MgCu2Zn3O6 in R3 was studied in SevenNet-l3i5 (machine-learned potential), where its polycrystalline shear modulus in the Voigt-Reuss-Hill approximation equals 20.70 GPa, its E_VRH equals 58.57 GPa, its elastic stiffness constant C11 equals 149.6 GPa, its elastic stiffness constant C12 equals 114.3 GPa, its elastic stiffness constant C13 equals 92.95 GPa and its elastic stiffness constant C33 equals 135.8 GPa.
HgMnS2 in P3m1 was studied in MACE-MPA-0 (machine-learned potential) (remark: not the ground state), where its polycrystalline shear modulus in the Voigt-Reuss-Hill approximation equals 12.70 GPa, its E_VRH equals 34.93 GPa, its elastic stiffness constant C11 equals 62.22 GPa, its elastic stiffness constant C12 equals 40.21 GPa, its elastic stiffness constant C13 equals 33.73 GPa and its elastic stiffness constant C33 equals 80.02 GPa.
Within SevenNet-l3i5 (machine-learned potential), Pd5NiGe3 in Amm2 is found to have a polycrystalline shear modulus in the Voigt-Reuss-Hill approximation of 29.37 GPa, an E_VRH of 82.78 GPa, a Voigt-Reuss-Hill Poisson ratio ν_VRH of 0.409, a longitudinal acoustic velocity (polycrystalline average) of 4.378 km s⁻¹, a speed of sound (shear waves, polycrystal) of 1.716 km s⁻¹ and an elastic-constant Debye temperature TD of 235.0 K.
Pt3Ni5Si8 in Cm was studied in PET-OMat-S (machine-learned potential), where its polycrystalline shear modulus in the Voigt-Reuss-Hill approximation equals 66.81 GPa and its E_VRH equals 177.1 GPa.
Fe2CoAl in P4/mmm was studied in MACE-MPA-0 (machine-learned potential) (remark: doubtful: it relaxed to a cell whose proportions differ from the given one's by over 8%), where its polycrystalline shear modulus in the Voigt-Reuss-Hill approximation equals 67.61 GPa, its E_VRH equals 176.2 GPa, its elastic stiffness constant C11 equals 208.5 GPa, its elastic stiffness constant C12 equals 134.2 GPa, its elastic stiffness constant C13 equals 136.6 GPa and its elastic stiffness constant C33 equals 148.3 GPa.
Within PBE, CsNaF2 in P4/mmm is found to have a polycrystalline shear modulus in the Voigt-Reuss-Hill approximation of 12.70 GPa, an E_VRH of 32.79 GPa, an elastic stiffness constant C11 of 42.95 GPa, an elastic stiffness constant C12 of 20.90 GPa and an elastic stiffness constant C13 of 13.73 GPa.
Al4SnO8 in C2/m was studied in rigid-ion Morse (force field), where its polycrystalline shear modulus in the Voigt-Reuss-Hill approximation equals 86.50 GPa, its E_VRH equals 224.9 GPa, its Voigt-Reuss-Hill Poisson ratio ν_VRH equals 0.300, its longitudinal acoustic velocity (polycrystalline average) equals 8.256 km s⁻¹, its speed of sound (shear waves, polycrystal) equals 4.415 km s⁻¹ and its elastic-constant Debye temperature TD equals 676.8 K.
Within PET-OMat-S (machine-learned potential), Sc2Ag5Al in R-3m is found to have a polycrystalline shear modulus in the Voigt-Reuss-Hill approximation of 18.91 GPa, an E_VRH of 52.98 GPa, an elastic stiffness constant C11 of 139.0 GPa, an elastic stiffness constant C12 of 70.75 GPa, an elastic stiffness constant C13 of 56.72 GPa and an elastic stiffness constant C33 of 152.2 GPa.
Within PET-MAD-S 1.6 (machine-learned potential), YMg2 in P6/mmm is found to have a polycrystalline shear modulus in the Voigt-Reuss-Hill approximation of 22.71 GPa, an E_VRH of 55.84 GPa, an elastic stiffness constant C11 of 80.01 GPa, an elastic stiffness constant C12 of 18.49 GPa, an elastic stiffness constant C13 of 17.09 GPa and an elastic stiffness constant C33 of 51.24 GPa.
Within PET-OMat-S (machine-learned potential), Mg2HgTe3 in I-4m2 is found to have a polycrystalline shear modulus in the Voigt-Reuss-Hill approximation of 11.61 GPa, an E_VRH of 31.27 GPa, an elastic stiffness constant C11 of 54.64 GPa, an elastic stiffness constant C12 of 20.00 GPa, an elastic stiffness constant C13 of 29.22 GPa and an elastic stiffness constant C33 of 41.17 GPa.
Within PBEsol, rhombohedral GeSe is found to have a polycrystalline shear modulus in the Voigt-Reuss-Hill approximation of 32.06 GPa, an E_VRH of 78.32 GPa, an elastic stiffness constant C11 of 113.9 GPa, an elastic stiffness constant C12 of 24.40 GPa and an elastic stiffness constant C13 of 28.52 GPa.
Within PET-MAD-S 1.6 (machine-learned potential), ScN in Fm-3m (same cell size and shape as NbN) is found to have a polycrystalline shear modulus in the Voigt-Reuss-Hill approximation of 191.4 GPa, an E_VRH of 456.1 GPa, an elastic stiffness constant C11 of 519.3 GPa, an elastic stiffness constant C12 of 109.9 GPa, an elastic stiffness constant C44 of 183.0 GPa and a Voigt-Reuss-Hill Poisson ratio ν_VRH of 0.192.
Cs2AgAlF6 in Fm-3m was studied in PBEsol, where its polycrystalline shear modulus in the Voigt-Reuss-Hill approximation equals 12.37 GPa, its E_VRH equals 34.41 GPa, its elastic stiffness constant C11 equals 61.22 GPa, its elastic stiffness constant C12 equals 48.54 GPa and its elastic stiffness constant C44 equals 19.30 GPa.
CdO in F-43m was studied in SevenNet-0 (machine-learned potential), where its polycrystalline shear modulus in the Voigt-Reuss-Hill approximation equals 17.99 GPa, its E_VRH equals 50.53 GPa, its elastic stiffness constant C11 equals 99.44 GPa, its elastic stiffness constant C12 equals 81.91 GPa and its elastic stiffness constant C44 equals 29.01 GPa.
TiCu in P-6m2 was studied in EAM (force field) (remark: doubtful: it relaxed to a cell whose proportions differ from the given one's by over 8%), where its polycrystalline shear modulus in the Voigt-Reuss-Hill approximation equals 33.45 GPa, its E_VRH equals 89.96 GPa, its elastic stiffness constant C11 equals 137.1 GPa, its elastic stiffness constant C12 equals 93.72 GPa, its elastic stiffness constant C13 equals 55.79 GPa and its elastic stiffness constant C33 equals 184.5 GPa. In experiments on TiCu (amorphous), the Young's modulus is 98.1 GPa.
Within MACE-MPA-0 (machine-learned potential), Pb3C2Ge in Imm2 is found to have a polycrystalline shear modulus in the Voigt-Reuss-Hill approximation of 25.60 GPa and an E_VRH of 67.22 GPa.
AlP in P-6m2 was studied in GFN1-xTB (tight binding), where its polycrystalline shear modulus in the Voigt-Reuss-Hill approximation equals 29.38 GPa, its E_VRH equals 78.46 GPa, its energy relative to zinc blende equals 330.5 meV per atom and its Voigt-Reuss-Hill Poisson ratio ν_VRH equals 0.335.
Mg3SeTe2 in P3m1 was studied in PET-OMAD-S+D3(BJ) (machine-learned potential), where its polycrystalline shear modulus in the Voigt-Reuss-Hill approximation equals 9.41 GPa, its E_VRH equals 26.20 GPa, its elastic stiffness constant C11 equals 54.81 GPa, its elastic stiffness constant C12 equals 37.04 GPa, its elastic stiffness constant C13 equals 30.29 GPa and its elastic stiffness constant C33 equals 58.11 GPa.
C14 Laves phase CaLi2 in P6_3/mmc (same cell size and shape as CaMg2) was studied in PET-OMat-S (machine-learned potential), where its polycrystalline shear modulus in the Voigt-Reuss-Hill approximation equals 2.86 GPa, its E_VRH equals 8.10 GPa, its elastic stiffness constant C11 equals 20.99 GPa, its elastic stiffness constant C12 equals 15.56 GPa, its elastic stiffness constant C13 equals 11.36 GPa and its elastic stiffness constant C33 equals 22.62 GPa.
Within PET-OMat-S (machine-learned potential), TaSiC2 in P3m1 is found to have a polycrystalline shear modulus in the Voigt-Reuss-Hill approximation of 82.95 GPa, an E_VRH of 217.4 GPa, an elastic stiffness constant C11 of 336.1 GPa, an elastic stiffness constant C12 of 103.2 GPa, an elastic stiffness constant C13 of 110.5 GPa and an elastic stiffness constant C33 of 409.7 GPa.
TiWCo3Ni3 in Pmm2 was studied in PET-OMat-S (machine-learned potential), where its polycrystalline shear modulus in the Voigt-Reuss-Hill approximation equals 112.5 GPa, its E_VRH equals 288.0 GPa, its Voigt-Reuss-Hill Poisson ratio ν_VRH equals 0.280, its longitudinal acoustic velocity (polycrystalline average) equals 5.945 km s⁻¹, its speed of sound (shear waves, polycrystal) equals 3.288 km s⁻¹ and its elastic-constant Debye temperature TD equals 481.0 K.
InBP2 in P-4m2 was studied in PBE, where its polycrystalline shear modulus in the Voigt-Reuss-Hill approximation equals 54.83 GPa, its E_VRH equals 137.2 GPa, its elastic stiffness constant C11 equals 167.0 GPa, its elastic stiffness constant C12 equals 32.10 GPa and its elastic stiffness constant C13 equals 61.25 GPa.
Within MACE-MPA-0 (machine-learned potential), Ba4MoWCr2O12 in I4/mmm (remark: not the ground state) is found to have a polycrystalline shear modulus in the Voigt-Reuss-Hill approximation of 73.89 GPa, an E_VRH of 187.4 GPa, an elastic stiffness constant C11 of 238.2 GPa, an elastic stiffness constant C12 of 79.68 GPa, an elastic stiffness constant C13 of 89.60 GPa and an elastic stiffness constant C33 of 218.2 GPa.
Within r2SCAN+rVV10, Tl2Te5 in I4/m is found to have a polycrystalline shear modulus in the Voigt-Reuss-Hill approximation of 14.39 GPa, an E_VRH of 35.03 GPa, an elastic stiffness constant C11 of 41.14 GPa, an elastic stiffness constant C12 of 6.68 GPa and an elastic stiffness constant C13 of 10.50 GPa.
Within PET-OMAD-S (machine-learned potential), CuIr in P-6m2 is found to have a polycrystalline shear modulus in the Voigt-Reuss-Hill approximation of 96.60 GPa, an E_VRH of 256.8 GPa, an elastic stiffness constant C11 of 439.6 GPa, an elastic stiffness constant C12 of 207.7 GPa, an elastic stiffness constant C13 of 147.7 GPa and an elastic stiffness constant C33 of 382.7 GPa.
diamond cubic Si in Fd-3m was studied in PET-OMAD-S (machine-learned potential), where its polycrystalline shear modulus in the Voigt-Reuss-Hill approximation equals 50.73 GPa, its E_VRH equals 127.6 GPa, its elastic stiffness constant C11 equals 137.5 GPa, its elastic stiffness constant C12 equals 63.03 GPa, its elastic stiffness constant C44 equals 62.43 GPa and its Voigt-Reuss-Hill Poisson ratio ν_VRH equals 0.258. In experiments on it, the shear modulus is 64 GPa (300 K), the Young's modulus is 162 GPa, the C11 is 165.8 GPa (diamond cubic, single crystal, 298 K, p-type, 410 ohm cm), the C12 is 63.93 GPa (diamond, 293 K), the C44 is 79.6 GPa (diamond, single crystal, pure) and the Poisson's ratio is 0.23 (polycrystal).
Within PET-MAD-S 1.6 (machine-learned potential), TiHfSi4 in F222 is found to have a polycrystalline shear modulus in the Voigt-Reuss-Hill approximation of 94.79 GPa and an E_VRH of 229.9 GPa.
Within SevenNet-l3i5 (machine-learned potential), BaTaPO2 in P4/mmm is found to have a polycrystalline shear modulus in the Voigt-Reuss-Hill approximation of 77.89 GPa, an E_VRH of 197.8 GPa, an elastic stiffness constant C11 of 288.0 GPa, an elastic stiffness constant C12 of 116.0 GPa, an elastic stiffness constant C13 of 50.36 GPa and an elastic stiffness constant C33 of 283.6 GPa.
Within LDA, PbTiO4 in Cmmm is found to have a polycrystalline shear modulus in the Voigt-Reuss-Hill approximation of 74.00 GPa, an E_VRH of 197.0 GPa, a Voigt-Reuss-Hill Poisson ratio ν_VRH of 0.331, a longitudinal acoustic velocity (polycrystalline average) of 6.278 km s⁻¹, a speed of sound (shear waves, polycrystal) of 3.156 km s⁻¹ and an elastic-constant Debye temperature TD of 461.7 K.
Within PET-OMat-S (machine-learned potential), TaN in Fm-3m (same cell size and shape as ZrN) is found to have a polycrystalline shear modulus in the Voigt-Reuss-Hill approximation of 54.18 GPa, an E_VRH of 149.9 GPa, an elastic stiffness constant C11 of 353.2 GPa, an elastic stiffness constant C12 of 143.9 GPa, an elastic stiffness constant C44 of 33.72 GPa and a Voigt-Reuss-Hill Poisson ratio ν_VRH of 0.383. Experiment gives unstrained TaN (hexagonal) a Young's modulus of 590 GPa.
Hg8S3Se3Te2 in P3m1 was studied in Stillinger-Weber (force field), where its polycrystalline shear modulus in the Voigt-Reuss-Hill approximation equals 17.56 GPa, its E_VRH equals 47.39 GPa, its elastic stiffness constant C11 equals 74.19 GPa, its elastic stiffness constant C12 equals 41.42 GPa, its elastic stiffness constant C13 equals 39.32 GPa and its elastic stiffness constant C33 equals 85.15 GPa.
Within SevenNet-0 (machine-learned potential), InGaNAs in R3m is found to have a polycrystalline shear modulus in the Voigt-Reuss-Hill approximation of 8.29 GPa, an E_VRH of 23.91 GPa, an elastic stiffness constant C11 of 75.96 GPa, an elastic stiffness constant C12 of 74.31 GPa, an elastic stiffness constant C13 of 53.40 GPa and an elastic stiffness constant C33 of 113.8 GPa.